First-principles data

TiPt9Pd2 (P4/mmm), In_Pd center, 1 of 4 replaced
functional: r2SCAN+SOC
average DOS within approximately ±0.4 eV of the Fermi level: 0.927 states/eV per atom

SrPtCuGa2 (Cmme), Al_Ga center (5-fold site), 1 of 12 replaced
functional: DFT-PBEsol
average DOS within approximately ±0.4 eV of the Fermi level: 0.469 states/eV per atom